First-principles data

Formula  Space group  System  Method  Remark  Formation energy E_f [eV]
4H-carborundum  -  neutral C vacancy defect (site 1 of 2), carbon-rich, 32 atoms/cell  LAK  doubtful: it includes the strain energy of another functional's geometry  5.25
C1 Ge1 Sn2  R3m  neutral Sn on the Ge site, relative to the pure elements, supercell of 28 atoms  PET-OMAD-S (machine-learned potential)  -  0.60
Cd4 Te5 Zn1  Cm  neutral Te vacancy defect (site 2 of 5), relative to the pure elements, supercell of 30 atoms  PBEsol+D3  doubtful: it includes the strain energy of another functional's geometry  2.88
Se2 Sr1  I4/mcm  neutral Sr vacancy defect, selenium-rich, 24 atoms/cell  SevenNet-l3i5 (machine-learned potential)  -  0.41
Al3 Cu1  C2/m  neutral Cu vacancy defect, copper-rich, 48 atoms/cell  PBEsol  -  0.93
InAl4P3As2  Cm  neutral P vacancy (next to 3 Al and 1 In), 30-atom cell, from the pure elements  SCAN  doubtful: it includes the strain energy of another functional's geometry  4.18
Ge3 N8 Si3  P-6  neutral N self-interstitial, relative to the pure elements, supercell of 28 atoms  SevenNet-l3i5 (machine-learned potential)  -  3.94
Sb6SeTe8  Cm  neutral Se-on-Te antisite (site 4 of 5), 30-atom cell, from the pure elements  PBEsol+D3(BJ)  doubtful: it includes the strain energy of another functional's geometry  -0.04
RhNiAs  P4/nmm  neutral As-on-Rh antisite, 24-atom cell, from the pure elements  LAK  doubtful: it includes the strain energy of another functional's geometry  4.10
Ge1 O8 Si1 Sn2  P2/m  neutral Sn on the Si site, relative to the pure elements, supercell of 48 atoms  PBE  doubtful: it includes the strain energy of another functional's geometry  3.61
sulphohalite (Na6S2O8FCl)  -  neutral Na self-interstitial, relative to the pure elements, supercell of 36 atoms  PBE+D3  doubtful: it includes the strain energy of another functional's geometry  2.55
zinc-blende CdSe  F-43m  neutral Cd interstitial, 32-atom cell, Se-rich  LDA  -  3.15
In1 Sc2  P63/mmc  neutral Sc vacancy defect (11-fold site), scandium-rich, 36 atoms/cell  PBE  -  1.27
ScGa2AlN4  P3m1  neutral Ga-on-Sc antisite, 32-atom cell, from the pure elements  PBE  -  2.21
Hf2Zr2N3  R3m  neutral Zr vacancy (site 2 of 2), 28-atom cell, from the pure elements  r²SCAN  doubtful: it includes the strain energy of another functional's geometry  3.46
graphite (carbon)  P63/mmc  neutral O interstitial, relative to the pure elements, supercell of 48 atoms  SevenNet-l3i5 (machine-learned potential)  doubtful: it includes the strain energy of another functional's geometry  1.63
C6 Pb1 Si5  P3m1  neutral O interstitial, relative to the pure elements, supercell of 36 atoms  LDA  doubtful: it includes the strain energy of another functional's geometry  -0.66
fcc elemental tin  -  neutral H interstitial, relative to the pure elements, supercell of 27 atoms  SevenNet-l3i5 (machine-learned potential)  -  0.68
Lu1 Se2 Tl1  R-3m  neutral Cu interstitial, relative to the pure elements, supercell of 28 atoms  optB88-vdW  doubtful: it includes the strain energy of another functional's geometry  2.48
Bi4Se3Te3  Cm  neutral Se-on-Bi antisite (site 1 of 4), 30-atom cell, from the pure elements  rVV10  -  1.85
C2 Ta1 Ti1  R-3m  neutral Ti on the Ta site, relative to the pure elements, supercell of 28 atoms  PBEsol  -  -0.50
Si8 Ta1 Ti3  Cm  neutral C interstitial, relative to the pure elements, supercell of 24 atoms  revPBE  -  2.31
Ge5 Si7  P3m1  neutral Ge on the Si site (site 2 of 7), germanium-rich, 36 atoms/cell  PET-OMat-S (machine-learned potential)  -  0.04
Cd2 S1 Se1  R3m  neutral S on the Se site (site 2 of 2), relative to the pure elements, supercell of 32 atoms  LDA  doubtful: it includes the strain energy of another functional's geometry  -0.14
ruthenium monoaluminide  R-3m  neutral Ru vacancy defect, +1% biaxial (111) strain, 32-atom supercell, Ru-rich conditions  revPBE  doubtful: it includes the strain energy of another functional's geometry  1.56
C2 Nb1 Ta1  Pmm2  neutral Nb on the Ta site, relative to the pure elements, supercell of 32 atoms  SevenNet-0 (machine-learned potential)  -  0.17
Mo2 Se1 Te3  P3m1  neutral Te vacancy defect (site 2 of 3), relative to the pure elements, supercell of 24 atoms  r2SCAN+rVV10  -  2.98
As5 In6 P1  P3m1  neutral H interstitial, relative to the pure elements, supercell of 36 atoms  PBEsol  -  1.26
Al4SeS3  P3m1  neutral S vacancy (site 2 of 3), 32-atom cell, from the pure elements  r2SCAN+D3(BJ)  doubtful: it includes the strain energy of another functional's geometry  4.19
Nb1 Te4 W1  P-6m2  neutral W on the Nb site, relative to the pure elements, supercell of 24 atoms  rev-vdW-DF2  -  1.05
rhombohedral elemental antimony  -  neutral B interstitial, relative to the pure elements, supercell of 32 atoms  PET-OMat-S (machine-learned potential)  -  2.81
Au2 Bi1 In1 Sb2  R3m  neutral Au vacancy defect (8-fold site), relative to the pure elements, supercell of 24 atoms  PBE  -  0.48